We ran r²SCAN on SrCrCoPdP3 (space group P2/c) and found that its density is 5.57 g cm⁻³, its energy relative to competing phases is 80 meV/atom, its cohesive energy is 4.18 eV/atom and its DOS at the Fermi level is 0.40 per eV per atom.

We ran r2SCAN+rVV10 on IrLaS3 (space group Pnma, #62) and found that its density is 7.31 g cm⁻³, its energy relative to competing phases is 7 meV/atom and its cohesive energy is 5.73 eV/atom.

When MoMnLiO4F (space group P-1, #2) is calculated with r²SCAN, the density is 3.74 g cm⁻³, the energy relative to competing phases is 51 meV/atom and the cohesive energy is 5.20 eV/atom.

We ran r²SCAN on BaGa2MoS6 (space group P63/mcm) and found that its density is 3.78 g cm⁻³, its energy relative to competing phases is 270 meV/atom, its cohesive energy is 4.11 eV/atom and its DOS at the Fermi level is 0.12 per eV per atom.

We ran r²SCAN on CuYOSe (space group P4/nmm, #129) and found that its density is 6.27 g cm⁻³, its energy relative to competing phases is 13 meV/atom and its cohesive energy is 5.53 eV/atom.

We ran r²SCAN on AlHfMn2 (space group Fm-3m, #225) and found that its density is 8.43 g cm⁻³, its energy relative to competing phases is 107 meV/atom, its cohesive energy is 4.30 eV/atom and its DOS at the Fermi level is 0.80 per eV per atom.

When MoCrF7 (space group C2/c, #15) is calculated with r2SCAN+U+rVV10, the density is 3.62 g cm⁻³ and the energy relative to competing phases is 53 meV/atom.

We ran r²SCAN on η-Mn3N2 (space group I4/mmm) and found that its density is 6.05 g cm⁻³, its cohesive energy is 4.44 eV/atom and its DOS at the Fermi level is 0.28 per eV per atom.

When CoMnO4H (space group Pm, #6) is calculated with r2SCAN+rVV10, the density is 5.44 g cm⁻³, the energy relative to competing phases is 23 meV/atom and the cohesive energy is 4.77 eV/atom.

We ran r2SCAN+rVV10 on V2CaO6 (space group Cmce, #64) and found that its density is 3.18 g cm⁻³, its energy relative to competing phases is 6 meV/atom and its cohesive energy is 6.06 eV/atom.

When VNi3P3 (space group Pnma) is calculated with r2SCAN+rVV10, the density is 6.31 g cm⁻³, the energy relative to competing phases is 47 meV/atom, the cohesive energy is 4.93 eV/atom and the DOS at the Fermi level is 0.30 per eV per atom.

We ran r2SCAN+U on VNiF4 (space group P2_12_12, #18) and found that its density is 4.43 g cm⁻³ and its energy relative to competing phases is 64 meV/atom.

When SiAs4O12 (space group P2_1/c, #14) is calculated with r²SCAN, the density is 5.06 g cm⁻³, the energy relative to competing phases is 142 meV/atom and the cohesive energy is 4.34 eV/atom.

When RhVO4 (space group I41md) is calculated with r²SCAN, the density is 5.96 g cm⁻³, the energy relative to competing phases is 24 meV/atom and the cohesive energy is 5.41 eV/atom.

We ran r²SCAN on TaSb2 (space group C2/m, #12) and found that its density is 10.33 g cm⁻³, its energy relative to competing phases is -55 meV/atom, its cohesive energy is 4.53 eV/atom and its DOS at the Fermi level is 0.11 per eV per atom.

When AlNi2O4 (space group Fd-3m, #227) is calculated with r²SCAN, the density is 5.23 g cm⁻³, the energy relative to competing phases is 57 meV/atom, the cohesive energy is 5.33 eV/atom and the DOS at the Fermi level is 0.52 per eV per atom.

We ran r2SCAN+U on ZnNiZrO5 (space group Cc) and found that its density is 5.92 g cm⁻³ and its energy relative to competing phases is 154 meV/atom.

When HfGe2N4 (space group C2/m, #12) is calculated with r²SCAN, the density is 7.36 g cm⁻³, the energy relative to competing phases is 49 meV/atom and the cohesive energy is 5.44 eV/atom.

We ran r²SCAN on NiTi2Ge2 (space group Immm, #71) and found that its density is 6.72 g cm⁻³, its energy relative to competing phases is 151 meV/atom, its cohesive energy is 4.92 eV/atom and its DOS at the Fermi level is 0.93 per eV per atom.

When FeCu2F6 (space group P2_12_12, #18) is calculated with r2SCAN+U, the density is 4.70 g cm⁻³ and the energy relative to competing phases is 21 meV/atom.

When BiCuVO6 (space group P2_1/c, #14) is calculated with r2SCAN+rVV10, the density is 6.03 g cm⁻³, the energy relative to competing phases is 182 meV/atom and the cohesive energy is 4.65 eV/atom.

When CuAl (space group P213) is calculated with r²SCAN, the density is 5.64 g cm⁻³, the cohesive energy is 3.91 eV/atom and the DOS at the Fermi level is 0.244 per eV per atom. When CuAl (η, C2/m) is measured, the density is 5.31 g/cm³.

We ran r²SCAN on MoZn3O6 (space group P-42_1m, #113) and found that its density is 5.50 g cm⁻³, its energy relative to competing phases is 72 meV/atom and its cohesive energy is 4.48 eV/atom.

When SrRuO(O2)2 (space group P4/mcc) is calculated with r²SCAN, the density is 5.27 g cm⁻³, the energy relative to competing phases is 124 meV/atom and the cohesive energy is 4.62 eV/atom.